Computed values

## InGaZnO4 in P2/m, Fe migration by the interstitial mechanism, with its cations ordered, path: the lowest for long-range travel along one line, charge +3
r2SCAN results
remark: not checked against measurements
diffusion energy barrier: 1.19 eV
migration volume ΔV_m = ∂E_m/∂P: 0.3 Å³

## HI adsorbed on NiAl(110) exposing both Al and Ni atoms
detailed balance with unit sticking on rev-vdW-DF2 results
remark: this method missed its lab check on binding energies; some starts fell apart, so it may be short-lived
log10 of the thermal desorption rate constant k_des in s⁻¹ at 200 °C: 10.2
log10 of the thermal desorption rate constant k_des in s⁻¹ at 300 °C: 10.8
log10 of the thermal desorption rate constant k_des in s⁻¹ at 400 °C: 11.2

## the reaction SiI3OH* → SiI2OH* + I* on Si-terminated tetragonal WSi2(112)
RPBE//rev-vdW-DF2 results
remark: not checked against measurements
energy of reaction with all species adsorbed separately: -1.37 eV

## the gas-phase dissociation BCl2(NH2)⁻ → BCl2⁻ + NH2
ωB97M-V//ωB97X-D3(BJ) results
remark: not checked against measurements; the ion is at best metastable; a dipole-bound anion wouldn't show in this basis
ΔE_diss(0 K): 3.71 eV

## amorphous Al2O3 with 7.2 OH per nm², reaction [C2H5O]* + Hf(NMe2)4 → NMe2* + [C2H5O]Hf(NMe2)3 (Hf(NMe2)4 = tetrakis(dimethylamido)hafnium) at a full inhibitor layer of ethanol (bound by EtOH + OH* → C2H5O* + H2O; 5.4 per nm²), less one molecule per cell,, 1.11 nm² cell
HSE06-D3(BJ)//r²SCAN+rVV10 results
remark: not checked against measurements; one patch of a glass that a learned potential made; the separated products may be too high; the slab has a lower form
net reaction energy with reactants and products at infinite separation: -0.09 eV

## wurtzite GaN doped with Sc (41.7% of all cation sites), with the dopants restricted to alternating c-planes, fully relaxed Ga28Sc20N48 supercell
r²SCAN+rVV10 results
remark: this method missed its lab check
ε_∞,⊥: 5.99
ion-clamped dielectric constant parallel to c: 5.89

## transformation of H2O plus GeF2(SiH3)2 into GeF2(OH)(SiH3) plus SiH4 under aqueous conditions, purely implicit solvation in pure water, undissociated molecules at 1 M
r²SCAN-D4/SMD//B3LYP-D4 results
remark: checked against only a few measurements
ΔG of reaction (25 °C): -38.2 kJ/mol

## GeAsSe in Pnna, interstitial nickel (Ni_i)
r²SCAN+rVV10 results
nearest-neighbour Ni–Se distance, charge state +1: 2.32 Å
nearest-neighbour Ni–Ge distance, charge state 0: 2.28 Å

## MoCl5 adsorption complex on O-terminated TiN(111), with the O overlayer continuing the N sublattice at 1 ML and one third of its atoms bonded to H, adsorbed without dissociation, 1.08/nm²
rev-vdW-DF2 results
remark: an idealized termination; a bond of the surface opens
shortest bond length between an Cl atom of the adsorbate and an Ti atom of the surface: 2.44 Å

## reaction 2 Al(CH3)3(g) + MoO2F2(g) → Mo(s) + 2 AlF(g) + 2 CO(g) + 3 H2(g) + 4 CH3(g)
RPBE//rev-vdW-DF2 results
remark: this method missed its lab check, putting depositions too far uphill
ΔE_el for the reaction: 11.55 eV
reaction Gibbs energy at 200 °C with all gaseous species at partial pressures of 1 bar: 5.63 eV
reaction Gibbs energy at 300 °C with all gaseous species at partial pressures of 1 bar: 4.60 eV
reaction Gibbs energy at 400 °C with all gaseous species at partial pressures of 1 bar: 3.57 eV

## elementary step CH3C(CH2)CH3* → CH3C(CH)CH3* + H* at the Al/Co-terminated (110) surface of CoAl
harmonic transition-state theory on RPBE//rev-vdW-DF2 results
lg(k_fwd/s⁻¹) at 200 °C: 10.3
lg(k_fwd/s⁻¹) at 300 °C: 10.9
lg(k_fwd/s⁻¹) at 400 °C: 11.3
base-10 logarithm of the per-site reverse rate constant in s⁻¹ at 300 °C and unit coverages: 8.2
log10 of the reaction probability per gas-surface collision at 300 °C: -6.5

## first intermediate in the aqueous oxidation of the Ge-H bond of GeF3-H by H2O2, 3 further explicit waters, etchant at 1 mol/L, multistep oxidation; at this point: adduct
ωB97M-V/SMD//B3LYP-D4 results
Wiberg bond order (WBO) of the germanium–hydrogen bond to the leaving group: 0.84
q_IAO(central Ge): 1.57 e
intrinsic atomic orbital (IAO) charge of the departing hydrogen: -0.14 e

## dissociative (e,2e) ionization of gas-phase Pd(PF3) to Pd⁺ and neutral PF3
r²SCAN-D4//ωB97X-D3(BJ) results
remark: not checked against measurements
thermochemical reaction threshold ΔE(0 K): 10.77 eV

## Br⁻ + TiBr2⁺ ion-pair channel of gas-phase TiBr3 under electron impact
B2GP-PLYP-D3(BJ)//ωB97X-D3(BJ) results
remark: not checked against measurements
thermochemical reaction threshold ΔE(0 K): 8.54 eV

## loss of one H atom from adsorbed CH2C(CH)O to the Rh(111) surface, leaving CH2C(C)O* and H*
harmonic transition-state theory on RPBE//rev-vdW-DF2 results
lg(k_fwd/s⁻¹) at 200 °C: 12.6
lg(k_fwd/s⁻¹) at 300 °C: 12.9
lg(k_fwd/s⁻¹) at 400 °C: 13.1
base-10 logarithm of the per-site reverse rate constant in s⁻¹ at 300 °C and unit coverages: 11.8

## amorphous In-Ga-Zn oxide (In:Ga:Zn = 5:1:3), Ga atom (bonded to 4 O; 2.67 Å from the defect) at an O vacancy (charge +2; the missing O was bonded to 1 Ga and 2 Zn; nearest metals Zn at 2.4 Å, Zn at 2.5 Å, Ga at 2.7 Å, In at 2.9 Å and Ga at 3.4 Å)
LAK on r²SCAN geometries results
remark: such values missed their lab check; a learned potential made the glass
⁷¹Ga quadrupole coupling constant (C_Q): 13.6 MHz

## cubic diamond (carbon), substitutional selenium (Se_C), ground-state structure at each charge state q
r2SCAN results
V_rel (q = +1, E_F = VBM): 12.4 Å³
relaxation volume in charge state +1 with the Fermi level at the conduction band minimum: 13.2 Å³
strain derivative of the defect formation energy, dE_f/dε, for biaxial tension in the (001) plane, q = +1, E_F at the VBM: -622 meV/%
strain derivative of the defect formation energy for uniaxial stress along [110] (tensile strain positive), charge state +1, E_F at the VBM, minimum over defect orientations: -371 meV/%
maximum strain derivative of the defect formation energy over orientations, uniaxial tension along [110], charge state +1, Fermi level at the VBM: -243 meV/%

## dissociation step *CNH → *NH + *C on the (110) facet of W
RPBE//rev-vdW-DF2 results
remark: not checked against measurements
energy of reaction with all species adsorbed separately: -1.13 eV

## reactant complex of the gas-phase oxidative addition Rh(MeCp) + SiH2Cl2 → Rh(SiH2Cl)(MeCp)Cl, triplet multiplicity
PW6B95-D3(BJ)//ωB97X-D3(BJ) results
remark: not checked against measurements
relative enthalpy ΔH at 298 K (isolated reactants taken as zero): -134.8 kJ/mol

## the reaction H2O* + O* → 2 OH* on Al-terminated γ-TiAl(110)
harmonic transition-state theory on RPBE//rev-vdW-DF2 results
log10 of the site-normalized forward rate constant in s⁻¹ at unit coverages, 200 °C: 11.7
log10 of the site-normalized forward rate constant in s⁻¹ at unit coverages, 300 °C: 11.6
log10 of the site-normalized forward rate constant in s⁻¹ at unit coverages, 400 °C: 11.5
base-10 logarithm of the per-site reverse rate constant in s⁻¹ at 300 °C and unit coverages: 12.8

## La2Pd2Pb in P4/mbm, cell and coordinates from the r²SCAN meta-GGA
r2SCAN results
ballistic-limit conductance per cross-sectional area, current crossing the (001) plane: 0.380 ×10¹⁵ S/m²
ballistic-limit conductance per cross-sectional area, current crossing the (100) plane: 0.336 ×10¹⁵ S/m²
ballistic-limit conductance per cross-sectional area, current crossing the (110) plane: 0.344 ×10¹⁵ S/m²
ballistic-limit conductance per cross-sectional area, current crossing the (101) plane: 0.392 ×10¹⁵ S/m²
ballistic-limit conductance per cross-sectional area, current crossing the (111) plane: 0.395 ×10¹⁵ S/m²

## gaseous NiI2, 10 Pa in 100 Pa of N2
unimolecular rate theory on r²SCAN-D4//PBE0-D3(BJ) results
remark: the same calculation in ωB97M-V missed its lab check on main-group rates; spin-orbit coupling is treated only roughly
decadic logarithm of the maximum total rate coefficient for single-step unimolecular decomposition in s⁻¹ at 100 °C: -28.3
decadic logarithm of the maximum total rate coefficient for single-step unimolecular decomposition in s⁻¹ at 200 °C: -20.2
decadic logarithm of the maximum total rate coefficient for single-step unimolecular decomposition in s⁻¹ at 300 °C: -14.9
decadic logarithm of the maximum total rate coefficient for single-step unimolecular decomposition in s⁻¹ at 400 °C: -11.2

## the gas-phase dissociative ionization e⁻ + SeMeBr → SeBr⁺ + CH3 + 2 e⁻
B2GP-PLYP-D3(BJ)//ωB97X-D3(BJ) results
remark: not checked against measurements
thermochemical reaction threshold ΔE(0 K): 11.53 eV

## HCHO adsorbate on the (101) surface of α-cristobalite SiO2 with a single silanol coverage of 4.9 per nm², coverage 0.61 per nm², reacted: CH3O2 (with OH from the surface, on Si)
ωB97M-V//r²SCAN+rVV10 results
remark: the same calculation in r2SCAN+rVV10 missed its lab check; other products may be lower
reactive adsorption energy from the gas (negative if exothermic): -0.97 eV